{"compound": "dissociation of adsorbed SiF₂I into adsorbed SiFI and F on Mo/Si-terminated tetragonal MoSi₂(110)", "method": "harmonic transition-state theory on RPBE//rev-vdW-DF2", "log10 of the forward rate constant in s⁻¹ at 200 °C": 1.8, "log10 of the forward rate constant in s⁻¹ at 300 °C": 3.6, "log10 of the forward rate constant in s⁻¹ at 400 °C": 5.0, "log10 of the reverse rate constant in s⁻¹ at 300 °C, per site at unit coverages": 11.4}
{"compound": "reaction TaCp(CO)4* → TaCp(CO)3* + CO* on N-terminated ε-TaN(10-11)", "method": "harmonic transition-state theory on rev-vdW-DF2", "remark": "this method missed its lab check on barriers", "log10 of the forward rate constant in s⁻¹ at 200 °C": 8.3, "log10 of the forward rate constant in s⁻¹ at 300 °C": 9.3, "log10 of the forward rate constant in s⁻¹ at 400 °C": 10.0, "log10 of the reverse rate constant in s⁻¹ at 300 °C, per site at unit coverages": -9.2, "log10 of the probability of reaction per surface impingement from the gas at 300 °C": 0.0}
{"compound": "reaction Si2H6* → 2 SiH3* on Ni/Si-terminated NiSi(010) (axes b < a < c)", "method": "harmonic transition-state theory on r2SCAN+rVV10//rev-vdW-DF2", "remark": "the same calculation in rev-vdW-DF2 missed its lab check on barriers; an adsorbate has partly split", "log10 of the forward rate constant in s⁻¹ at 200 °C": 8.5, "log10 of the forward rate constant in s⁻¹ at 300 °C": 9.3, "log10 of the forward rate constant in s⁻¹ at 400 °C": 9.8}
{"compound": "reaction SiH3N(CH3)2* → N(CH3)2* + SiH3* on Ni-terminated δ-Ni2Si(100) (axes b < a < c) precovered with 5.7 CO per nm²", "system": "surface cell area 1.05 nm²", "method": "harmonic transition-state theory on RPBE//rev-vdW-DF2", "remark": "the layer rearranges into a higher form than its reference, and a lower one may exist; an adsorbed state may be short-lived; it may split as it lands; only an estimate, as no saddle converged; may be too fast, as any rise to the separated fragments isn't counted", "log10 of the forward rate constant in s⁻¹ at 200 °C": -4.8, "log10 of the forward rate constant in s⁻¹ at 300 °C": -1.8, "log10 of the forward rate constant in s⁻¹ at 400 °C": 0.2}
{"compound": "the reaction CH3C(CH2)(CH3)NH2* → CH3C(CH2)2NH2* + H* on Pt(111)", "method": "harmonic transition-state theory on RPBE//rev-vdW-DF2", "log10 of the forward rate constant in s⁻¹ at 200 °C": 3.7, "log10 of the forward rate constant in s⁻¹ at 300 °C": 5.3, "log10 of the forward rate constant in s⁻¹ at 400 °C": 6.3, "log10 of the reverse rate constant in s⁻¹ at 300 °C, per site at unit coverages": 4.4}
{"compound": "the reaction MoO2Br2* → MoO2Br* + Br* on Mo(321) precovered with 7.2 CO per nm²", "system": "1.11 nm² cell", "method": "harmonic transition-state theory on rev-vdW-DF2", "remark": "this method missed its lab check on clean surfaces' barriers; the layer rearranges into a higher form than its reference, and a lower one may exist; it may split as it lands; the saddle has no imaginary mode on a rigid slab; may be too fast, as any rise to the separated fragments isn't counted", "log10 of the forward rate constant in s⁻¹ at 200 °C": 7.0, "log10 of the forward rate constant in s⁻¹ at 300 °C": 8.0, "log10 of the forward rate constant in s⁻¹ at 400 °C": 8.7}
{"compound": "elementary step SiHCl₃* → SiCl₃* + H* on the Cl-precovered (7.6 per nm²) Si-terminated IrSi(011) surface, axes b < a < c", "system": "surface cell area 1.57 nm²", "method": "harmonic transition-state theory on optB88-vdW//rev-vdW-DF2", "remark": "the same calculation in rev-vdW-DF2 missed its lab check on clean surfaces' barriers; the layer rearranges into a higher form than its reference, and a lower one may exist; may be too fast, as any rise to the separated fragments isn't counted", "log10 of the forward rate constant in s⁻¹ at 200 °C": -3.7, "log10 of the forward rate constant in s⁻¹ at 300 °C": -1.1, "log10 of the forward rate constant in s⁻¹ at 400 °C": 0.7, "common logarithm of the reaction probability per surface collision from the gas phase at 300 °C, layer blocking not included": -13.5}
{"compound": "CH₃CH₂OH* decomposition to CH₃CH₂O* and H* on the (111) face of rhodium carrying 1.9 acetylacetonate groups per square nanometer", "system": "1.57 nm² cell, acac: acetylacetonate", "method": "harmonic transition-state theory on RPBE//rev-vdW-DF2", "remark": "the barrier may be too high, as the path starts above the reactants' lowest state; the reactant is unbound in this method, so this means little", "log10 of the forward rate constant in s⁻¹ at 200 °C": 2.3, "log10 of the forward rate constant in s⁻¹ at 300 °C": 4.1, "log10 of the forward rate constant in s⁻¹ at 400 °C": 5.5}
{"compound": "the reaction HfF* → Hf* + F* on Si-terminated HfSi(210) (axes b < c < a)", "method": "harmonic transition-state theory on optB88-vdW//rev-vdW-DF2", "remark": "the same calculation in rev-vdW-DF2 missed its lab check on barriers", "log10 of the forward rate constant in s⁻¹ at 200 °C": -3.3, "log10 of the forward rate constant in s⁻¹ at 300 °C": -0.6, "log10 of the forward rate constant in s⁻¹ at 400 °C": 1.3, "log10 of the reverse rate constant in s⁻¹ at 300 °C, per site at unit coverages": 7.9}
{"compound": "dissociation of Ir(CH₂CHCH₂)(CO)₃* into Ir(CH₂CHCH₂)(CO)₂* and CO* on the Ir(211) surface precovered with CO at 7.7 nm⁻²", "system": "surface cell area 1.82 nm²", "method": "harmonic transition-state theory on RPBE//rev-vdW-DF2", "remark": "an adsorbed state may be short-lived; it may split as it lands; may be too fast, as any rise to the separated fragments isn't counted; the reactant is unbound in this method, so this means little", "log10 of the forward rate constant in s⁻¹ at 200 °C": 12.3, "log10 of the forward rate constant in s⁻¹ at 300 °C": 12.4, "log10 of the forward rate constant in s⁻¹ at 400 °C": 12.5}
{"compound": "the reaction N2H4* → NH2NH* + H* on Ru(0001) precovered with 1.3 chd per nm²", "system": "1.59 nm² cell, chd: 1,3-cyclohexadiene", "method": "harmonic transition-state theory on rev-vdW-DF2", "remark": "this method missed its lab check on clean surfaces' barriers; the search may have missed a lower arrangement of the layer", "log10 of the forward rate constant in s⁻¹ at 200 °C": 7.5, "log10 of the forward rate constant in s⁻¹ at 300 °C": 8.6, "log10 of the forward rate constant in s⁻¹ at 400 °C": 9.3, "log10 of the reverse rate constant in s⁻¹ at 300 °C, per site at unit coverages": 0.6}
{"compound": "the reaction CH4* → CH3* + H* on Si-terminated NiSi2(111) precovered with 5.2 CH3 per nm²", "system": "1.15 nm² cell", "method": "harmonic transition-state theory on RPBE//rev-vdW-DF2", "log10 of the forward rate constant in s⁻¹ at 200 °C": -11.3, "log10 of the forward rate constant in s⁻¹ at 300 °C": -7.6, "log10 of the forward rate constant in s⁻¹ at 400 °C": -5.0, "log10 of the reverse rate constant in s⁻¹ at 300 °C, per site at unit coverages": -2.2, "common logarithm of the reaction probability per surface collision from the gas phase at 300 °C, layer blocking not included": -20.6}